Computed values

compound & case & functional & remark & result \\
\hline
amorphous oxide with a metal composition of In:Ga:Zn = 1:3:2 & Ga atom (bonded to 4 O; 2.86 Å from the defect) at interstitial H (charge -1; as a hydroxyl; nearest metals Ga at 2.4 Å, Zn at 2.7 Å, Ga at 2.9 Å, In at 3.1 Å and In at 3.2 Å) & DFT-r2SCAN & such values missed their lab check; a learned potential made the glass; metals trap two of the electrons, and in HSE06 such forms are almost never as stable as charge +1; includes a lasting rearrangement of the glass & C_Q (e²qQ/h) of ⁷¹Ga -16.6 MHz; electric-field-gradient (EFG) asymmetry η 0.61 \\
amorphous indium gallium oxide with an atomic In:Ga ratio of 1:2 & Ga atom (neighbours O at 1.83, 1.93, 1.93 and 2.34 Å; H at 1.53 Å; nearest metal Ga at 3.00 Å; 1.53 Å from the defect) at an O vacancy holding one H (charge -1; as H on metal; the missing O was bonded to 1 In and 3 Ga; nearest metals In at 2.0 Å, Ga at 2.1 Å, Ga at 2.2 Å, Ga at 2.4 Å and Ga at 3.2 Å) & DFT-r2SCAN & such values missed their lab check; a learned potential made the glass; metals trap two of the electrons, and in HSE06 such forms are almost never as stable as charge +1 & C_Q (e²qQ/h) of ⁷¹Ga -35.8 MHz; electric-field-gradient (EFG) asymmetry η 0.25 \\
amorphous oxide with a metal composition of In:Ga:Zn = 1:3:6 & Ga atom (bonded to 4 O at 1.82 to 1.88 Å), defect-free, quenched sample 2 & HSE06 on r2SCAN geometries & such values missed their lab check; a learned potential made the glass; the sign means little, as η is near 1 & C_Q (e²qQ/h) of ⁷¹Ga -12.6 MHz \\
amorphous oxide with a metal composition of In:Ga:Zn = 2:3:1 & Ga atom (neighbours O at 1.80, 1.85, 1.89 and 1.89 Å; nearest metal Ga at 2.91 Å; 2.92 Å from the defect) at interstitial H (charge +1; as a hydroxyl; nearest metals Ga at 2.6 Å, Zn at 2.6 Å, Ga at 2.6 Å, Ga at 2.9 Å and Ga at 3.3 Å) & HSE06 on r2SCAN geometries & such values missed their lab check; a learned potential made the glass; the sign means little, as η is near 1 & C_Q (e²qQ/h) of ⁷¹Ga -14.5 MHz; electric-field-gradient (EFG) asymmetry η 0.96 \\
amorphous InGaZnO$_4$ generated with a cooling rate of 270 K/ps & Ga atom (bonded to 4 O at 1.82 to 1.89 Å), defect-free, quenched sample 7 & DFT-r2SCAN & such values missed their lab check; a learned potential made the glass & C_Q (e²qQ/h) of ⁷¹Ga -16.9 MHz; electric-field-gradient (EFG) asymmetry η 0.62 \\
amorphous oxide with a metal composition of In:Ga:Zn = 1:2:1 & Ga atom (bonded to 5 O; to 4 O without the defect; 2.58 Å from the defect) at interstitial H (charge -1; as a hydroxyl; nearest metals Ga at 2.5 Å, Ga at 2.6 Å, Zn at 2.6 Å, In at 2.8 Å and Ga at 2.8 Å) & DFT-r2SCAN & such values missed their lab check; a learned potential made the glass; it may ionize in a larger cell; metals trap two of the electrons, and in HSE06 such forms are almost never as stable as charge +1; the sign means little, as η is near 1 & C_Q (e²qQ/h) of ⁷¹Ga 16.2 MHz; electric-field-gradient (EFG) asymmetry η 0.94 \\
amorphous In-Ga-Zn oxide (In:Ga:Zn = 1:4:1) & Ga atom (bonded to 4 O; 2.42 Å from the defect) (the lower in coupling of 2 such) at interstitial H (charge -1; as a hydroxyl; nearest metals Ga at 2.4 Å, Ga at 2.4 Å, Ga at 2.4 Å, Ga at 2.5 Å and Ga at 2.8 Å) & LAK on r2SCAN geometries & such values missed their lab check; a learned potential made the glass; it may ionize in a larger cell; metals trap two of the electrons, and in HSE06 such forms are almost never as stable as charge +1 & C_Q (e²qQ/h) of ⁷¹Ga -18.3 MHz \\
amorphous gallium zinc oxide with an atomic Ga:Zn ratio of 1:1 & Ga atom (bonded to 4 O at 1.83 to 1.86 Å), defect-free, quenched sample 1 & LAK on r2SCAN geometries & such values missed their lab check; a learned potential made the glass & C_Q (e²qQ/h) of ⁷¹Ga 10.7 MHz \\
amorphous oxide with a metal composition of In:Ga:Zn = 4:2:3 & Ga atom (bonded to 4 O; 3.15 Å from the defect) at an O vacancy holding two H (charge +2; as one H on metal and a hydroxyl; the missing O was bonded to 3 In; nearest metals In at 2.1 Å, In at 2.5 Å, Zn at 2.8 Å, In at 2.9 Å and Zn at 3.4 Å) & HSE06 on r2SCAN geometries & such values missed their lab check; a learned potential made the glass & C_Q (e²qQ/h) of ⁷¹Ga -14.6 MHz \\
amorphous indium gallium oxide with an atomic In:Ga ratio of 1:1 & Ga atom (bonded to 5 O; to 4 O without the defect; 3.49 Å from the defect) at interstitial H (charge -1; as H on metal; nearest metals In at 1.7 Å, In at 2.0 Å, Ga at 3.2 Å, Ga at 3.5 Å and In at 3.5 Å) & DFT-r2SCAN & such values missed their lab check; a learned potential made the glass; usually not the lowest form at this charge; includes a lasting rearrangement of the glass & C_Q (e²qQ/h) of ⁷¹Ga -9.1 MHz; electric-field-gradient (EFG) asymmetry η 0.13 \\
amorphous In-Ga-Zn oxide (In:Ga:Zn = 5:1:3) & Ga atom (bonded to 4 O; 3.72 Å from the defect) at an O vacancy holding one H (charge -1; as H on metal; the missing O was bonded to 2 In, 1 Ga and 1 Zn; nearest metals Ga at 2.0 Å, In at 2.2 Å, In at 2.2 Å, Zn at 2.3 Å and In at 3.4 Å) & LAK on r2SCAN geometries & such values missed their lab check; a learned potential made the glass; it may ionize in a larger cell; metals trap two of the electrons, and in HSE06 such forms are almost never as stable as charge +1 & C_Q (e²qQ/h) of ⁷¹Ga 13.0 MHz \\
amorphous oxide with a metal composition of In:Ga:Zn = 2:2:1 & Ga atom (bonded to 4 O at 1.84 to 1.86 Å), defect-free, quenched sample 5 & HSE06 on r2SCAN geometries & such values missed their lab check; a learned potential made the glass & C_Q (e²qQ/h) of ⁷¹Ga -7.2 MHz \\
Ga$_2$O$_3$ in the amorphous state & Ga atom (bonded to 5 O; 3.49 Å from the defect) at interstitial H (charge -1; as H on metal; nearest metals Ga at 1.5 Å, Ga at 2.7 Å, Ga at 2.9 Å, Ga at 3.1 Å and Ga at 3.4 Å) & LAK on r2SCAN geometries & such values missed their lab check; a learned potential made the glass; usually not the lowest form at this charge & C_Q (e²qQ/h) of ⁷¹Ga 14.8 MHz \\
amorphous oxide with a metal composition of In:Ga:Zn = 4:1:1 & Ga atom (bonded to 5 O at 1.86 to 2.13 Å) (the lower in coupling of 2 such), defect-free, quenched sample 4 & HSE06 on r2SCAN geometries & such values missed their lab check; a learned potential made the glass & C_Q (e²qQ/h) of ⁷¹Ga 6.4 MHz \\
amorphous oxide with a metal composition of In:Ga:Zn = 1:1:2 & Ga atom (neighbours O at 1.81, 1.83 and 1.84 Å; H at 1.65 Å; nearest metal Zn at 2.91 Å; 1.65 Å from the defect) at an O vacancy holding one H (charge -1; as H on metal; the missing O was bonded to 1 In, 1 Ga and 2 Zn; nearest metals Zn at 2.0 Å, Ga at 2.0 Å, In at 2.1 Å, Zn at 2.3 Å and Zn at 3.4 Å) & LAK on r2SCAN geometries & such values missed their lab check; a learned potential made the glass; it may ionize in a larger cell; metals trap two of the electrons, and in HSE06 such forms are almost never as stable as charge +1; the sign means little, as η is near 1 & C_Q (e²qQ/h) of ⁷¹Ga -13.0 MHz; electric-field-gradient (EFG) asymmetry η 0.98 \\
amorphous Ga-Zn oxide (Ga:Zn = 2:1) & Ga atom (with a share of the trapped electrons; neighbours O at 1.86, 1.86 and 2.10 Å; nearest metal Ga at 2.38 Å; 2.36 Å from the defect) at interstitial H (charge -1; as a hydroxyl; nearest metals Ga at 2.4 Å, Ga at 2.4 Å, Ga at 2.5 Å, Ga at 2.5 Å and Ga at 2.6 Å) & LAK on r2SCAN geometries & such values missed their lab check; a learned potential made the glass; metals trap two of the electrons, and in HSE06 such forms are almost never as stable as charge +1 & C_Q (e²qQ/h) of ⁷¹Ga 35.1 MHz; electric-field-gradient (EFG) asymmetry η 0.16 \\
amorphous oxide with a metal composition of In:Ga:Zn = 2:1:1 & Ga atom (bonded to 4 O; 3.40 Å from the defect) at an O vacancy holding one H (charge +1; as H on metal; the missing O was bonded to 2 In and 2 Zn; nearest metals Zn at 1.8 Å, Zn at 2.0 Å, In at 2.3 Å, In at 2.6 Å and Ga at 3.4 Å) & DFT-r2SCAN & such values missed their lab check; a learned potential made the glass & C_Q (e²qQ/h) of ⁷¹Ga -16.2 MHz; electric-field-gradient (EFG) asymmetry η 0.83 \\
amorphous oxide with a metal composition of In:Ga:Zn = 3:2:1 & Ga atom (bonded to 5 O at 1.85 to 2.07 Å), defect-free, quenched sample 2 & LAK on r2SCAN geometries & such values missed their lab check; a learned potential made the glass & C_Q (e²qQ/h) of ⁷¹Ga 11.3 MHz \\
amorphous gallium zinc oxide with an atomic Ga:Zn ratio of 5:1 & Ga atom (bonded to 4 O; 3.32 Å from the defect) at an O vacancy holding one H (charge -1; as H on metal; the missing O was bonded to 3 Ga; nearest metals Ga at 1.5 Å, Ga at 1.7 Å, Ga at 1.9 Å, Ga at 3.3 Å and Ga at 3.5 Å) & HSE06 on r2SCAN geometries & such values missed their lab check; a learned potential made the glass; metals trap two of the electrons, and in HSE06 such forms are almost never as stable as charge +1 & C_Q (e²qQ/h) of ⁷¹Ga 24.4 MHz \\
amorphous gallium zinc oxide with an atomic Ga:Zn ratio of 1:5 & Ga atom (with a share of the trapped electrons; neighbours O at 1.84, 1.89 and 1.96 Å; nearest metal Zn at 2.35 Å; 3.86 Å from the defect) at interstitial H (charge -1; as a hydroxyl; nearest metals Zn at 2.4 Å, Zn at 2.4 Å, Zn at 2.4 Å, Ga at 2.9 Å and Zn at 2.9 Å) & LAK on r2SCAN geometries & such values missed their lab check; a learned potential made the glass; metals trap two of the electrons, and in HSE06 such forms are almost never as stable as charge +1 & C_Q (e²qQ/h) of ⁷¹Ga -26.2 MHz; electric-field-gradient (EFG) asymmetry η 0.48 \\
amorphous oxide with a metal composition of In:Ga:Zn = 3:1:2 & Ga atom (bonded to 4 O; 3.89 Å from the defect) at an O vacancy (charge 0; the missing O was bonded to 2 In and 1 Ga; nearest metals In at 1.7 Å, In at 2.3 Å, Ga at 2.4 Å, Ga at 3.1 Å and Zn at 3.5 Å) & LAK on r2SCAN geometries & such values missed their lab check; a learned potential made the glass; it may ionize in a larger cell & C_Q (e²qQ/h) of ⁷¹Ga 18.8 MHz \\
amorphous indium gallium oxide with an atomic In:Ga ratio of 1:5 & Ga atom (bonded to 4 O; 3.83 Å from the defect) at an O vacancy holding one H (charge +1; as H on metal; the missing O was bonded to 3 Ga; nearest metals Ga at 2.0 Å, Ga at 2.2 Å, Ga at 2.7 Å, Ga at 3.0 Å and Ga at 3.3 Å) & LAK on r2SCAN geometries & such values missed their lab check; a learned potential made the glass; includes a lasting rearrangement of the glass & C_Q (e²qQ/h) of ⁷¹Ga -19.0 MHz \\
amorphous gallium zinc oxide with an atomic Ga:Zn ratio of 1:2 & Ga atom (bonded to 4 O; 3.93 Å from the defect) at an O vacancy holding two H (charge 0; as two H on metals; the missing O was bonded to 1 Ga and 3 Zn; nearest metals Zn at 1.6 Å, Ga at 1.9 Å, Zn at 1.9 Å, Zn at 3.0 Å and Zn at 3.2 Å) & LAK on r2SCAN geometries & such values missed their lab check; a learned potential made the glass & C_Q (e²qQ/h) of ⁷¹Ga 30.2 MHz \\
amorphous indium gallium oxide with an atomic In:Ga ratio of 3:1 & Ga atom (bonded to 4 O; 3.11 Å from the defect) at an O vacancy (charge 0; the missing O was bonded to 3 In and 1 Ga; nearest metals In at 1.9 Å, In at 2.2 Å, In at 2.5 Å, Ga at 3.1 Å and Ga at 3.5 Å) & LAK on r2SCAN geometries & such values missed their lab check; a learned potential made the glass; it may ionize in a larger cell; includes a lasting rearrangement of the glass & C_Q (e²qQ/h) of ⁷¹Ga 16.2 MHz \\
amorphous In-Ga-Zn oxide (In:Ga:Zn = 5:1:6) & Ga atom (bonded to 4 O; 3.94 Å from the defect) at an O vacancy holding one H (charge -1; as H on metal; the missing O was bonded to 2 In and 2 Zn; nearest metals Zn at 2.0 Å, Zn at 2.1 Å, In at 2.1 Å, In at 2.3 Å and In at 3.7 Å) & HSE06 on r2SCAN geometries & such values missed their lab check; a learned potential made the glass; metals trap two of the electrons, and in HSE06 such forms are almost never as stable as charge +1; includes a lasting rearrangement of the glass & C_Q (e²qQ/h) of ⁷¹Ga 13.7 MHz \\